First-principles data

formula	space group	system	functional	remark	result
4H-carborundum	-	defect pair of Mg on the Si site and Be on the Si site (Mg_Si–Be_Si), on the hexagonal site of Si and the hexagonal site of Si, net spin 1 μB at charge -1 and 0 μB at charge -2, in a metastable form at charge -2	DD-r2SCAN	the spin is unsure; such values missed their lab check	photoluminescence linewidth at 0 K for recombination of a conduction-band electron with the defect in charge state -1 0.43 eV; full width at half maximum of the emission band at 0 K for hole capture at charge -2 0.36 eV
monoclinic HfO2	P21/c	interstitial H next to interstitial O, net spin 1 μB at charge -2 and 0 μB at charge -3, in a metastable form at charge -2	r2SCAN	one charge is never the lowest (negative U); the pair isn't bound at some charges; the host also self-traps holes; such values missed their lab check	full width at half maximum of the emission band at 0 K for hole capture at charge -3 0.48 eV